Cl6 Cs1 In1 Pb1 (P312), (0001)-plane biaxial strain: +1.5% | hybrid DFT (HSE06) | volume per atom: 38.0 Å³/atom
Au2 In2 Sb1 (P-3m1), (0001)-plane biaxial strain: +1% | DFT (PBEsol) | volume per atom: 23.6 Å³/atom
C2 Hf1 Mo3 N2 (R-3m) | HISS (remark: doubtful: it relaxed to a cell whose proportions differ from the given one's by over 8%) | volume per atom: 10.4 Å³/atom
Fe3 Ni5 (P4/mmm), under an applied pressure of 3 GPa | DFT (r2SCAN) | volume per atom: 10.8 Å³/atom
Ca1 O8 P2 Ti1 (C2/m) | DFT (r2SCAN) | volume per atom: 12.2 Å³/atom
Cu1 Fe1 O4 Sr2 (C2/m) | DFT (PBEsol) | volume per atom: 14.8 Å³/atom
ψ-Au3In2 | DFT (PBEsol) | volume per atom: 20.7 Å³/atom
ReW2S2Se4 (P3m1) | r2SCAN+rVV10 | volume per atom: 20.7 Å³/atom
Al2Ga6P2Sb5As (Cm) | DFT (r2SCAN) | volume per atom: 25.9 Å³/atom
FeCo5Ga6 (Immm) | DFT (r2SCAN) | volume per atom: 11.5 Å³/atom
ScSnIO6 (P312) | DFT (PBEsol) | volume per atom: 12.3 Å³/atom
Ga2 La1 Pd2 Pt1 (Cmmm), (010)-plane biaxial strain: -2.4% | PET-OMat-S (machine-learned potential) | volume per atom: 18.2 Å³/atom
La1 Pd6 Sb1 (P4/mmm) | DFT (r2SCAN) | volume per atom: 17.4 Å³/atom
β-O (R-3m) | rev-vdW-DF2 (remark: doubtful: the pseudopotential, basis or grid may have caused an error) | volume per atom: 17.9 Å³/atom
In2 Lu6 O1 (Fm-3m), (001)-plane biaxial strain: +1% | DFT (r2SCAN) | volume per atom: 23.4 Å³/atom
Lu1 Ni1 Pb1 (P63mc) | PET-OMat-S (machine-learned potential) | volume per atom: 20.9 Å³/atom